Simulation summary

Q: What does DFT (r2SCAN) give for the recoil ejection of MoS from the surface of initially clean Mo(110) with 7.2 S atoms added per nm² (collective kick of the MoS unit (shared ligands in) along the surface normal, outward, 10 Mo–Mo, 1 Mo–S and 3 S–Mo bonds to the surface, Mo at −1.72 Å relative to the highest atom, 0.84 nm² cell, 0 K)?
A: The average Bader charge on the bonded Mo neighbours prior to recoil is 0.21 e and the average Bader charge on the bonded S neighbours prior to recoil is -0.69 e.